{"formula": "RhSbS", "sg": "P2_13", "xc": "r2SCAN", "average self-force constant of Rh [N/m]": 235, "average self-force constant of Sb [N/m]": 215, "average self-force constant of S [N/m]": 164}
{"formula": "TaO2", "sg": "I4_1/a", "case": "T = 300 K", "xc": "r2SCAN", "median phonon MFP for thermal transport [nm]": 25, "median v_g (heat carriers) [km s⁻¹]": 2.7, "thermal-conductivity-weighted median phonon lifetime [ps]": 7.0}
{"formula": "HgAg2SiTe4", "sg": "I-42m", "xc": "r2SCAN+rVV10", "rms vibrational amplitude of silver along a single axis at T = 0 K [Å]": 0.055, "rms vibrational amplitude of mercury along a single axis at T = 0 K [Å]": 0.049, "rms vibrational amplitude of silicon along a single axis at T = 0 K [Å]": 0.052, "rms vibrational amplitude of tellurium along a single axis at T = 0 K [Å]": 0.043}
{"formula": "Al4ZrC4", "sg": "P-3m1", "xc": "r2SCAN", "NN Al–C separation [Å]": 1.92, "NN Zr–C separation [Å]": 2.36}